{"compound": "Zr3TeO8", "space_group": "Pca21", "method": "r²SCAN", "G-modulus [GPa]": 41, "Young's modulus E [GPa]": 108}
{"compound": "orthorhombic thallium iridate", "space_group": "Imma", "method": "r²SCAN", "G-modulus [GPa]": 78, "Young's modulus E [GPa]": 201}
{"compound": "HoCoC2", "space_group": "Amm2", "method": "r²SCAN", "G-modulus [GPa]": 106, "Young's modulus E [GPa]": 268}
{"compound": "tetragonal Sr5Ti4NbN10", "space_group": "P4/n", "method": "r2SCAN+rVV10", "G-modulus [GPa]": 47, "Young's modulus E [GPa]": 127}
{"compound": "orthorhombic LaRhGe2", "space_group": "Cmcm", "method": "r²SCAN", "G-modulus [GPa]": 43, "Young's modulus E [GPa]": 114}
{"compound": "rhombohedral BiAlF6", "space_group": "R-3", "method": "r²SCAN", "G-modulus [GPa]": 24, "Young's modulus E [GPa]": 52}
{"compound": "tetragonal CsPd5AlS2", "space_group": "P4/mmm", "method": "r²SCAN", "G-modulus [GPa]": 30, "Young's modulus E [GPa]": 78}
{"compound": "triclinic MgRu2OsSi4", "space_group": "P-1", "method": "r2SCAN+rVV10", "G-modulus [GPa]": 124, "Young's modulus E [GPa]": 309}
{"compound": "AgHg", "space_group": "Pmma", "method": "PBEsol", "G-modulus [GPa]": 19, "Young's modulus E [GPa]": 53}
{"compound": "Ra2ZnTeO6", "space_group": "P63mc", "method": "r²SCAN", "G-modulus [GPa]": 53, "Young's modulus E [GPa]": 135}
{"compound": "trigonal barium aluminum niobate", "space_group": "P-3m1", "method": "r²SCAN", "G-modulus [GPa]": 89, "Young's modulus E [GPa]": 224}
{"compound": "Pd5Bi", "space_group": "P-3m1", "method": "r²SCAN", "G-modulus [GPa]": 42, "Young's modulus E [GPa]": 116}
{"compound": "Zr2Si3Se", "space_group": "Cmcm", "method": "r²SCAN", "G-modulus [GPa]": 84, "Young's modulus E [GPa]": 203}
{"compound": "rhombohedral Ni4In3SnO12", "space_group": "R3", "method": "r²SCAN", "G-modulus [GPa]": 79, "Young's modulus E [GPa]": 207}
{"compound": "monoclinic BiGaS3", "space_group": "Pm", "method": "r2SCAN+rVV10", "G-modulus [GPa]": 17, "Young's modulus E [GPa]": 43}
{"compound": "NaMg2AlB4", "space_group": "P63/mmc", "method": "r²SCAN", "G-modulus [GPa]": 53, "Young's modulus E [GPa]": 133}
{"compound": "orthorhombic Ca2Hf3Ge4", "space_group": "Pnma", "method": "r²SCAN", "G-modulus [GPa]": 54, "Young's modulus E [GPa]": 133}
{"compound": "rhombohedral TaPt12Sn3", "space_group": "R-3m", "method": "r²SCAN", "G-modulus [GPa]": 74, "Young's modulus E [GPa]": 201}
{"compound": "monoclinic MgV10Cu7", "space_group": "C2/m", "method": "r²SCAN", "G-modulus [GPa]": 56, "Young's modulus E [GPa]": 147}
{"compound": "Li4WO5", "space_group": "P-1", "method": "r2SCAN+U", "G-modulus [GPa]": 61, "Young's modulus E [GPa]": 151}
{"compound": "Fe2MoO6", "space_group": "P42/mnm", "method": "r2SCAN+U", "G-modulus [GPa]": 96, "Young's modulus E [GPa]": 250}
{"compound": "Pr4Ga2O9", "space_group": "P21/c", "method": "r²SCAN", "G-modulus [GPa]": 53, "Young's modulus E [GPa]": 138}
{"compound": "HfZrO4", "space_group": "I41/a", "method": "r²SCAN", "G-modulus [GPa]": 66, "Young's modulus E [GPa]": 178}
{"compound": "tetragonal ZnBeS2", "space_group": "I-42d", "method": "r2SCAN+rVV10", "G-modulus [GPa]": 50, "Young's modulus E [GPa]": 127}